Calculated properties

tetragonal samarium manganese silicide (SmMnSi) in P4/nmm, (100) surface, 3.9 Å thin film by PBEsol+SOC -> density of states within about 0.2 eV of the Fermi level 3.679 states/eV per atom, largest spin moment on one atom 5.512 μB, largest orbital moment on one atom, in size 1.883 μB
rhombohedral Zn7S4Se3 in R3, bromine-on-selenium substitution (Br_Se), sublattice concentration 1/6 by r2SCAN meta-GGA -> lattice constant a 10.41 Å, lattice constant c 9.598 Å, mean distance from the doped site to its 4 nearest neighbours 2.675 Å, change in volume per atom 2.868 %
MnFe2Ge in F-43m, (110) surface, 6.0 Å film by r2SCAN meta-GGA (remark: doubtful) -> work function 4.46 eV
Sr3BiS4 in I4/mmm by MS0 -> computed band gap 0.00 eV
trigonal Ti-Pd-Cu compound TiPd7Cu4 in P-3m1 by DFT (PBEsol) (remark: without LO-TO splitting) -> top optical phonon 245 cm⁻¹
triclinic MgGaAlSe2Te2 in P1, bromine-on-selenium substitution (Br_Se) (site 1 of 2), sublattice concentration 1/10 by HSE06 hybrid DFT -> lattice constant a 5.995 Å, lattice constant b 6.088 Å, lattice constant c 7.092 Å, mean distance from the doped site to its 3 nearest neighbours 2.730 Å, change in volume per atom 1.977 %
lisiguangite (CuPtBiS3), (001) surface, 18.7 Å thin film by r2SCAN meta-GGA -> electron affinity 4.31 eV
YCu3P2 in P-1, neutral Cu interstitial, 24-atom cell, from the pure elements by PET-OMat-S (machine-learned potential) -> defect formation energy 1.92 eV
monoclinic wolframite-type CuWO4, (001) surface, 10.0 Å thin film by HSE06 hybrid DFT (remark: not the ground state) -> surface energy 0.87 J/m²
MnAu12Cu3 in P4/mmm, neutral Cu-on-Au antisite (site 1 of 5), 32-atom cell by r2SCAN meta-GGA (remark: doubtful) -> density of states within about 0.4 eV of the Fermi level 0.326 states/eV per atom
orthorhombic Rh-Co-Pd compound RhCo6Pd in Amm2 by DFT (PBEsol) -> net moment 1.39 μB per atom
InGaAl2O6 in C2/c, (001) surface, 5.2 Å film by TM -> computed band gap 1.56 eV